With ωB97M-V//ωB97X-D3(BJ), we obtain for cleavage of free IrOF4⁺ into IrF4 and O with the charge retained on the O fragment (remark: not checked against measurements) a dissociation energy at 0 K of 4.64 eV.
With ωB97M-V//ωB97X-D3(BJ), we obtain for the gas-phase dissociation ZnClI⁻ → ZnCl⁻ + I (remark: not checked against measurements) a dissociation energy at 0 K of 2.26 eV.
Calculations on the gas-phase dissociation Ge(NMe2)⁺ → Ge + NMe2⁺ with ωB97M-V//ωB97X-D3(BJ) (remark: not checked against measurements; an atom's spin-orbit lowering may be too small; a ground state's spin is unsure; the ion is taken intact, though it has a lower isomer) yield a dissociation energy at 0 K of 5.56 eV.
With ωB97M-V//ωB97X-D3(BJ), we obtain for gas-phase fragmentation of the GeH3(SH)⁻ anion to H⁻ and neutral GeH2(SH) (remark: not checked against measurements; the ion is at best metastable) a dissociation energy at 0 K of 2.51 eV.
Calculations on the gas-phase dissociation Ta(NtBu)H3⁺ (rearranged) → Ta(NtBu)H2 + H⁺ with ωB97M-V//ωB97X-D3(BJ) (remark: not checked against measurements) yield a dissociation energy at 0 K of 8.85 eV.
Calculations on the gas-phase dissociation Ta(NtBu)Cl3⁻ → TaCl3 + NtBu⁻ with ωB97M-V//ωB97X-D3(BJ) (remark: not checked against measurements; a ground state's spin is unsure; spin-contaminated) yield a dissociation energy at 0 K of 7.03 eV.
Calculations on the SH⁻ + Si(SH) fragmentation channel of gas-phase Si(SH)2⁻ with ωB97M-V//ωB97X-D3(BJ) (remark: not checked against measurements) yield a dissociation energy at 0 K of 1.97 eV.
Calculations on NH2⁺ formation by elimination of neutral MoCl from gas-phase MoCl(NH2)⁺ with ωB97M-V//ωB97X-D3(BJ) (remark: not checked against measurements) yield a dissociation energy at 0 K of 6.80 eV.
With ωB97M-V//ωB97X-D3(BJ), we obtain for the gas-phase dissociation Mn(EtCp)⁻ → Mn + EtCp⁻ (remark: not checked against measurements; unsure, as CCSD(T) disagrees) a dissociation energy at 0 K of 1.21 eV.
Calculations on the gas-phase dissociation SiF2Br⁻ → SiF2 + Br⁻ with ωB97M-V//ωB97X-D3(BJ) (remark: not checked against measurements) yield a dissociation energy at 0 K of 1.34 eV.
With ωB97M-V//ωB97X-D3(BJ), we obtain for the gas-phase fragmentation [ZrF2(OH)2]⁺ → [ZrF2(OH)]⁺ + OH (remark: not checked against measurements) a dissociation energy at 0 K of 1.52 eV.
Calculations on gas-phase fragmentation of the MoHF5⁻ anion to F⁻ and neutral MoHF4 with ωB97M-V//ωB97X-D3(BJ) (remark: not checked against measurements) yield a dissociation energy at 0 K of 3.77 eV.
With ωB97M-V//ωB97X-D3(BJ), we obtain for the unimolecular decomposition PbF3⁻ → F + PbF2⁻ in vacuum (remark: not checked against measurements) a dissociation energy at 0 K of 5.17 eV.
Calculations on the gas-phase dissociation Al(iPr)3⁻ → Al(iPr)2 + iPr⁻ with ωB97M-V//ωB97X-D3(BJ) (remark: not checked against measurements) yield a dissociation energy at 0 K of 3.51 eV.
With ωB97M-V//ωB97X-D3(BJ), we obtain for the gas-phase dissociation Hguan⁺ → (CH3)2NC(NH)NCH(CH3)2 + iPr⁺ (parent molecule: N,N'-diisopropyl-N'',N''-dimethylguanidine) (remark: not checked against measurements) a dissociation energy at 0 K of 3.43 eV.
With ωB97M-V//ωB97X-D3(BJ), we obtain for the gas-phase dissociation FeCp(OH)⁻ → Fe(OH)⁻ + Cp (remark: not checked against measurements) a dissociation energy at 0 K of 3.10 eV.
With ωB97M-V//ωB97X-D3(BJ), we obtain for the gas-phase dissociation AlMe(PH3)⁻ → Al(PH3)⁻ + CH3 (remark: not checked against measurements; more diffuse functions might bind the anion more; the ion is at best metastable) a dissociation energy at 0 K of 2.55 eV.
Calculations on the gas-phase fragmentation [SiH(SH)]⁺ → [SiH]⁺ + SH with ωB97M-V//ωB97X-D3(BJ) (remark: not checked against measurements) yield a dissociation energy at 0 K of 2.77 eV.
Calculations on the gas-phase dissociation iPrNH2⁺ → CH3CHNH2⁺ + CH3 (parent molecule: isopropylamine) with ωB97M-V//ωB97X-D3(BJ) (remark: not checked against measurements) yield a dissociation energy at 0 K of 0.49 eV.
Calculations on removal of one neutral fluorine atom from ClF3⁺ in vacuum to leave ClF2⁺ with ωB97M-V//ωB97X-D3(BJ) (remark: not checked against measurements) yield a dissociation energy at 0 K of 0.33 eV.
Calculations on the gas-phase fragmentation [Ni(O2CH)2]⁺ → [Ni(O2CH)]⁺ + O2CH with ωB97M-V//ωB97X-D3(BJ) (remark: not checked against measurements) yield a dissociation energy at 0 K of 2.62 eV.
With ωB97M-V//ωB97X-D3(BJ), we obtain for the unimolecular decomposition TaCl4(NC4H8)⁻ → Cl + TaCl3(NC4H8)⁻ in vacuum (ligand: pyrrolidino) (remark: not checked against measurements; a ground state's spin is unsure) a dissociation energy at 0 K of 4.81 eV.
Calculations on the gas-phase dissociation Si(vinyl)F3⁻ → Si(vinyl)F2 + F⁻ with ωB97M-V//ωB97X-D3(BJ) (remark: not checked against measurements; the ion is at best metastable; a dipole-bound anion wouldn't show in this basis) yield a dissociation energy at 0 K of 3.60 eV.
With ωB97M-V//ωB97X-D3(BJ), we obtain for the gas-phase dissociation SiH(OMe)3⁺ → Si(OMe)3⁺ + H (remark: not checked against measurements) a dissociation energy at 0 K of 0.37 eV.
Calculations on the gas-phase dissociation CH2FCH=CH2⁻ (in loosely held pieces) → allyl⁻ + F (parent molecule: 3-fluoropropene, allyl: allyl radical) with ωB97M-V//ωB97X-D3(BJ) (remark: not checked against measurements; the ion is at best metastable) yield a dissociation energy at 0 K of 3.44 eV.
With ωB97M-V//ωB97X-D3(BJ), we obtain for the gas-phase dissociation InMe(iPr)⁻ → InMe + iPr⁻ (remark: not checked against measurements) a dissociation energy at 0 K of 2.27 eV.
Calculations on the gas-phase dissociation InHBr2⁻ → InBr2 + H⁻ with ωB97M-V//ωB97X-D3(BJ) (remark: not checked against measurements) yield a dissociation energy at 0 K of 3.82 eV.
With ωB97M-V//ωB97X-D3(BJ), we obtain for the gas-phase dissociation TaCl5(PMe3)⁻ → TaCl4(PMe3) + Cl⁻ (remark: not checked against measurements) a dissociation energy at 0 K of 2.39 eV.
Calculations on the gas-phase dissociation AlH3(NH3)⁺ → AlH2(NH3)⁺ + H with ωB97M-V//ωB97X-D3(BJ) (remark: not checked against measurements) yield a dissociation energy at 0 K of 0.30 eV.
Calculations on the gas-phase dissociation ReO2Cl⁺ → ReOCl + O⁺ with ωB97M-V//ωB97X-D3(BJ) (remark: not checked against measurements) yield a dissociation energy at 0 K of 10.45 eV.
With ωB97M-V//ωB97X-D3(BJ), we obtain for the gas-phase reaction SnH2(CF3)⁻ → SnH2⁻ + CF3 (remark: not checked against measurements) a dissociation energy at 0 K of 3.20 eV.
Calculations on the gas-phase dissociation ZnH(OSiMe3)⁻ → ZnH⁻ + OSiMe3 with ωB97M-V//ωB97X-D3(BJ) (remark: not checked against measurements) yield a dissociation energy at 0 K of 3.76 eV.